DFT results

[r2SCAN+rVV10 with HSE06 band edges] TaSe2 contact to 1L GaSe (remark: this method failed a lab check: a barrier's change between two contacts, against spectra): electron barrier = 2.055 eV, hole barrier = 0.932 eV
[r2SCAN+rVV10] La2O2Se(0001) grown on SrWO4(101): work of separation = 0.68 J/m², shortest distance across = 2.43 Å, interface dipole = 0.96 eV
[r2SCAN+rVV10] Li(110) deposited on ZnO(10−10) (wurtzite structure): spacing = 1.61 Å
[r2SCAN+rVV10 with HSE06 band edges] monolayer SnS on Ti2CCl2 (remark: this method failed a lab check: a barrier's change between two contacts, against spectra): electron barrier = 1.755 eV, hole barrier = 0.383 eV
[r2SCAN+rVV10] P6/mmm TiB2(0001) on P42/mnm MoO2(100): work of separation = 4.65 J/m², shortest distance across = 1.94 Å, contact potential = -1.41 eV
[r2SCAN+rVV10 with HSE06 band edges] AlInP2(100) [zincblende (110)] with a TiAl3(001) overlayer (remark: this method failed a lab check: a barrier's change between two metals on one substrate): electron barrier = 0.94 eV, hole barrier = 1.25 eV
[HSE06] tin impurity replacing silicon at the interface between β-phase Si3N4 and Si(111), impurity sheet density 1.95×10¹⁴ cm⁻² (remark: a nearly equal site gives another shift; an idealized interface; this method failed its lab check): energy relative to the main interface site (in place of Si, in the interior of Si) = 0.42 eV, energy relative to the main interface site (in place of Si, in the third atomic layer of Si) = 0.00 eV, energy relative to the main interface site (in place of Si, in the first atomic layer of Si) = 0.13 eV, energy relative to the main interface site (in place of Si, in the interior of β-Si3N4) = 3.78 eV
[r2SCAN+rVV10] Fm-3m LaP(100) on Fddd SrN6(001): work of separation = 0.51 J/m², shortest distance across = 2.74 Å, interface dipole = -0.48 eV